Simulation summary

At the r2SCAN+rVV10 level, a single platinum adatom on platinum (111) with a quarter-monolayer oxygen coverage (remark: this method missed its lab check on metal adatoms; the program warned about an electronic state; the added element's arrangement is assumed; one such structure, met by chance) shows an adsorption energy from the free atom, once it has entered or rearranged the surface of -4.849 eV. According to HSE06-D3(BJ)//r2SCAN+rVV10, the reaction aniline → NHPh* + H* (by N-H scission, opening one of the surface's Si-Ge bonds) on Si0.5Ge0.5(100)-(2×1), with one H on each dimer atom (1.22 nm² cell) (remark: not checked against measurements; one random arrangement of the alloy) has a reaction energy (from the separated reactants to the adsorbed products) of -0.53 eV. At the HSE06 on r2SCAN geometries level, a Ga atom (bonded to 4 O; 3.30 Å from the defect) (the lower in coupling of 2 such) at an O vacancy (charge +2; the missing O was bonded to 4 Ga; nearest metals Ga at 2.1 Å, Ga at 2.1 Å, Ga at 2.1 Å, Ga at 2.2 Å and Ga at 3.3 Å) in amorphous In-Ga oxide (In:Ga = 1:2) (remark: such values missed their lab check; a learned potential made the glass) shows a quadrupole coupling C_Q of ⁷¹Ga of -17.0 MHz. At the r2SCAN molecular dynamics level, a knocked-on silicon atom in silicon carbide (SiC) (No. 186) (4H polytype, on one of the polytype's inequivalent sites, bonded to 4 C, 192-atom cell at 0 K, kicked along [0 1 -1 0.21], 68° from pointing at a bonded neighbour, on a line that passes 1.7 Å from the Si atom 2.6 Å ahead, one trajectory after a recoil of 24.8 eV) shows a kinetic energy of the struck atom (at 3.45 fs) of 23.01 eV, a kinetic energy of the struck atom (at 5.18 fs) of 21.48 eV, a kinetic energy of the struck atom (at 7.87 fs) of 19.08 eV, a kinetic energy of the struck atom (at 11.68 fs) of 15.09 eV, a kinetic energy of the struck atom (at 17.04 fs) of 8.90 eV and a kinetic energy of the struck atom (at 25.5 fs) of 3.54 eV. At the r2SCAN+rVV10 with spin–orbit coupling level, a vacancy of S beside a vacancy of S across the layer in free-standing monolayer 2H-WS2 (remark: such values missed their lab check) shows a transition level above valence band (0/-1) of 1.48 eV, a transition level below conduction band (0/-1) of 0.23 eV and a transition level relative to the vacuum level (0/-1) of -4.24 eV. According to ωB97M-V without VV10//ωB97X-D3(BJ), gaseous CBrI3 (name: bromotriiodomethane) (remark: not checked against measurements) has a mean static electronic polarizability of 20.0 Å³. According to DFT-r2SCAN, an O atom (bonded to 1 In, 1 Ga and 2 Zn; 3.43 Å from the defect) at interstitial H (charge -1; as a hydroxyl; nearest metals Ga at 2.5 Å, Zn at 2.5 Å, In at 2.6 Å, In at 2.6 Å and Zn at 3.3 Å) in melt-quenched amorphous InGaZnO4 (quench rate 3 K/ps) (remark: not checked against measurements; a learned potential made the glass; it may ionize in a larger cell; metals trap two of the electrons, and in HSE06 such forms are almost never as stable as charge +1; without the cell's charged background, about 0.2 eV higher per unit of positive charge; with the core hole its sign may differ) has an initial-state O 1s binding-energy shift (relative to its element's mean in the defect-free film) of 0.38 eV and an initial-state O 1s binding-energy shift (relative to the same atom without the defect) of 0.04 eV. At the BEEF-vdW on rescaled rev-vdW-DF2 geometries level, B in place of one Nb atom 3.3 Å below the Si-terminated NbSi2(10-12) surface (B relaxes off the site) (remark: the same calculation in rev-vdW-DF2 missed its lab check on pure metals; metastable, as the impurity lies lower away from the site; reference state: metastable, as the impurity lies lower away from the site) shows a segregation energy (from the like site 4.1 Å deep, negative if this site is favored) of -1.00 eV.